Computed values

ωB97X-D3(BJ) gives gaseous ScH(OMe)2⁺ (doublet, cation of: hydridodimethoxoscandium) a r(Sc-H) (center to ligand) of 2.579 Å, a r(Sc-O) (center to ligand) of 1.794 Å, a smallest H–Sc–O valence angle of 114 °, a maximum H–Sc–O valence angle of 116 ° and an O–Sc–O angle of 121 °.